Simulation summary

When Ni on Sn's site in rutile SnO2 (space group P42/mnm) (net spin 0 μB at charge 0 and 1 μB at charge -1, in a metastable form at charge -1) is calculated with HISS (remark: this method missed its lab check), the transition level ε(−1/0) measured from the VBM is 1.52 eV and the transition level ε(−1/0) measured down from the CBM is 2.53 eV.

When a C atom (bonded to 3 H and C; one of 4 alike) of intact adsorbed Ti(OEt)4 on silanol-terminated SiO₂ (α-cristobalite, (101) face) with 4.9 single ≡Si–OH sites per nm² (adsorbed at a surface density of 0.61 × 10¹⁴ per cm²) is calculated with r2SCAN ΔSCF on r2SCAN+rVV10 geometries (remark: not checked against measurements), the core-level C 1s binding-energy shift (relative to C bonded to 3 H and C in gaseous Ti(OEt)4) is -0.36 eV and the initial-state part of the C 1s shift (relative to C bonded to 3 H and C in gaseous Ti(OEt)4) is 0.23 eV.